Calculated properties

According to a collision-limit estimate on CCSD(T)//PBE0-D3(BJ), the gas-phase reaction InMe2I → InMeI + Me (remark: not checked against measurements) has a log10(k∞,max/s⁻¹) at 200 °C of -10.0, a log10(k∞,max/s⁻¹) at 300 °C of -5.1 and a log10(k∞,max/s⁻¹) at 400 °C of -1.6. According to DFT-r2SCAN, C on Al's site next to Ga on Al's site in α-Al2O3 (R-3c) (charge +1, atom: C with 3 O at 1.30 Å, part of the defect) has a ground-state partial charge on carbon from Bader analysis of 2.35 e. At the HSE06 on r2SCAN geometries (VASP) level, Li_i at the (0001) single Shockley SF (3,1) in silicon carbide (SiC) (P63mc) (4H host, Zhdanov sequence running toward the Si-terminated surface, +1 charge state, energy zero at its ground-state bulk site on the polar SF's lower-energy side) (remark: not checked against measurements; uncertain by about 0.005 eV from the potential step across the fault) shows a site energy E_site for a position adjacent to 4 C and offset 2.2 Å from the middle of the fault toward the anion-polar face of 0.014 eV. According to DFT-HSE06, an Ir_W center in tungstenite (tungsten disulfide) (P63/mmc) has an emission linewidth at room temperature for electron capture by the 0 charge state of 0.22 eV. According to optB88-vdW//rev-vdW-DF2, CH* on Zn-precovered Rh(111), 15.9 Zn nm⁻² (supercell area of 1.01 nm²) (remark: the same calculation in rev-vdW-DF2 missed its lab check on clean surfaces) has an E_f (vs. CH4(g), H2(g)) of 2.91 eV and a change in adsorption energy relative to the clean surface (positive = weaker binding) of 2.26 eV. At the r2SCAN-D4//ωB97X-D3(BJ) level, the protonolysis reaction MoOCl3(g) + HI(g) → MoOCl2I(g) + HCl(g) (remark: the same calculation in ωB97M-V missed its lab check on transition metals' reaction enthalpies) shows an enthalpy of reaction at 298 K of -8.6 kJ/mol. According to r2SCAN with HSE06 band edges, Mo on C's site in C (Fd-3m) (remark: not converged with the cell's size; less sure for a partly filled d or f shell; the host's gap may be too narrow) has a (0/−1) defect level above the top of the valence band of 4.11 eV and a (0/−1) defect level below the bottom of the conduction band of 1.19 eV. At the LAK on r2SCAN geometries level, an O atom (bonded to 1 In and 2 Ga; 2.58 Å from the defect) at interstitial H (charge +1; as a hydroxyl; nearest metals Ga at 2.5 Å, In at 2.5 Å, In at 2.6 Å, Ga at 2.7 Å and In at 2.8 Å) in a-InGaZnO (In:Ga:Zn = 4:2:3) (remark: such values missed their lab check; a learned potential made the glass) shows a ¹⁷O NMR quadrupolar coupling parameter C_Q of 4.43 MHz.